* C [Fd-3m], Al on C's site next to interstitial C, in its lowest form at each charge: DD-r²SCAN (remark: the spin is unsure) (0/−) charge transition level above the VBM 2.48 eV, shift per unit pressure of the (0/-1) defect level measured from the valence band edge, ET − EV 10 meV/GPa, rate of change with pressure of EC − ET for the (0/-1) level -5 meV/GPa
* Si, Pt substitutional complexed with a Ga substitutional (Pt_Si–Ga_Si), lowest formation energy configuration for each q: HSE06 lowest of the three principal elastic dipole components, charge +1, Fermi level pinned to the VBM (positive = lattice dilation) 0.3 eV, P2 (principal elastic dipole components ordered P1 ≤ P2 ≤ P3, positive = expansive), q = +1, EF = E_VBM 1.8 eV, largest elastic dipole eigenvalue at charge +1, Fermi energy at the valence-band maximum (positive if the lattice expands) 1.8 eV
* clean (0001) surface of β-Si3N4, C atom (in C5H5Mg; bonded to H and 2 C, and to Si of the surface; one of 2 alike) of reacted MgCp2 (split into C5H5Mg (on N and Si) and C5H5 (on Si)), coverage 0.67 × 10¹⁴ cm⁻²: r²SCAN ΔSCF on r²SCAN+rVV10 geometries (remark: not checked against measurements; the surface is metastable, as it has a lower form; other products may be lower) C 1s XPS chemical shift vs. C bonded to H, 2 C and Mg in gaseous Cp2Mg 0.15 eV, initial-state term of the C 1s core-level shift versus C with H, 2 C and Mg neighbours in MgCp2 vapour 1.48 eV, CLS_FS of C 1s with respect to C bonded to H, 2 C and Mg in gaseous MgCp2 -1.33 eV
* monoclinic ZrO2, Nb incorporated on the Zr sublattice complexed with C incorporated on the O sublattice (Nb_Zr–C_O), charge -2, spin 1/2, on the O site with 4 Zr at a mean 2.21 Å, about C1 symmetry, nucleus: O with 3 Zr at 2.13 to 2.17 Å and 1 Nb at 2.33 Å, 2.33 Å from the atom with the most spin: DD-PBE0 on HSE06 geometries ¹⁷O hyperfine coupling (Axx + Ayy + Azz)/3 -2.94 MHz, ¹⁷O dipolar hyperfine coupling T (A∥ = a_iso + 2T) -1.91 MHz, eQV_zz/h at the ¹⁷O nucleus -0.75 MHz, atomic spin population (Voronoi partitioning) 0.015 electrons
* product complex of the gas-phase protolysis Ru(acac)3 + HCl → Ru(acac)2Cl + Hacac, doublet; Hacac: acetylacetone (enol), acac: acetylacetonate: PW6B95-D3(BJ)//ωB97X-D3(BJ) (remark: not checked against measurements) H(298 K) − ΣH(free reactants, 298 K) -39.1 kJ mol⁻¹
* gaseous RhS2, name: rhodium disulfide: binary-encounter-Bethe (BEB) theory on G0W0 levels//ωB97X-D3(BJ) (remark: not checked against measurements; a ground state's spin is unsure; a species has a lower, rearranged form) total electron ionization (EI) cross-section maximum 14.0 Å², electron energy at the peak of the ionisation cross section 66 eV
* zero-bias MIM junction of FE HfO2(001) (Pca2_1) with W(110) on both sides, 8 cation planes thick, bcc W strained to fit the film, abrupt single-domain model, polarization counted from cubic fluorite, with 1 O removed for each outermost cation at its top interface, polarized toward the top interface: TASK on r²SCAN+rVV10 geometries (remark: not checked against measurements) E⊥ in the film (normal to the film plane, negative if opposing P) -6.5 MV/cm
* In-Ga-Zn oxide (amorphous, 4:1:1 metal atomic ratio), Ga atom (neighbours O at 1.83, 1.90 and 1.94 Å; nearest metal In at 2.66 Å; 3.15 Å from the defect) with the most spin in its sphere at an O vacancy holding one H (charge 0; as H on metal; the missing O was bonded to 3 In; nearest metals In at 1.9 Å, In at 2.3 Å, In at 2.8 Å, In at 3.1 Å and Ga at 3.1 Å): r2SCAN (remark: a learned potential made the glass; the structure isn't a minimum in HSE06; this form is never the stable one in HSE06) l = 0 component of the spin population in the atom's PAW augmentation sphere 0.052 electrons, p-orbital spin population in the atom's PAW sphere 0.068 electrons, net spin of d character in the atom's projector augmented-wave sphere 0.024 electrons